DFT results

Crystal, Symmetry, Case, Theory, Calculated electronic band gap [eV]
Cs2ThI6, "Fm-3m, No. 225", "(1 1 1) surface, slab thickness = 20.6 Å", HSE03, 3.87
BaPtNiAl5, Imm2, "(100) surface, 6.2 Å film", HSE06 hybrid DFT, 0.00
Pt3Cu2, "R-3m, No. 166", "(10-11) surface, slab thickness = 9.4 Å", r2SCAN meta-GGA, 0.00
NiAl4, "I4/mmm, No. 139", "(1 1 0) surface, slab thickness = 5.9 Å", HISS, 0.00
Ge2SnCl8, "C2/m, No. 12", -, HSE06 hybrid DFT, 2.73
Mg3TiNi4, P4/mmm, "(110) surface, 10.5 Å film", r2SCAN meta-GGA, 0.00
BeZnTe2, "Cm, No. 8", "(0 1 0) surface, slab thickness = 10.3 Å", HSE06 hybrid DFT, 2.50
Sc10FeRu, "P-1, No. 2", -, DFT (PBEsol), 0.00
VTaC2, -, "thin (100)-oriented layer, t ≈ 13 Å, outermost V atoms replaced with Nb", HSEsol, 0.00
Sc6Se5S, "C2/m, No. 12", "(0 1 0) surface, slab thickness = 17.1 Å", HSE06 hybrid DFT, 0.00
SrMg2SnSi, I4mm, -, v2-sregTM, 0.00
TaRh3, "P6_3/mmc, No. 194", "(10-10) surface, slab thickness = 9.5 Å", r2SCAN meta-GGA, 0.00
ZrF4, P21/c, "(001) surface, 15.3 Å film", vdW-DF3-opt1, 4.91
Hf3Si, -, "thin (100)-oriented layer, approximately 11 Å thick", HSE06 hybrid DFT, 0.00
Ga3Al2P3Sb2, "Imm2, No. 44", "(1 0 0) surface, slab thickness = 4.0 Å", HISS, 2.49
ScZr8, "P6/mmm, No. 191", "(10-10) surface, slab thickness = 14.9 Å", HSE12, 0.00
La3RhPt2In3, P-62m, "(10-10) surface, 13.3 Å film", HSE06 hybrid DFT, 0.00
HgN2, "C2/m, No. 12", "(0 1 0) surface, slab thickness = 8.7 Å", HSE03, 1.92
Li2MnTeO6, "C2, No. 5", "(1 0 0) surface, slab thickness = 4.7 Å", r2SCAN meta-GGA, 1.23
Y2Pt2In, "P4/mbm, No. 127", "(1 0 0) surface, slab thickness = 11.5 Å", r2SCAN meta-GGA, 0.00
Hf3TiS3Se5, Pm, -, rVV10, 0.16
SrIrSi, "P4/nmm, No. 129", "(1 0 0) surface, slab thickness = 8.2 Å", HSEsol, 0.00
LaRhPdSbAs, "P4/nmm, No. 129", "(1 0 0) surface, slab thickness = 8.9 Å", HSE06 hybrid DFT, 0.00
ScAg4, "I4/m, No. 87", "(1 1 0) surface, slab thickness = 4.6 Å", HSE03, 0.00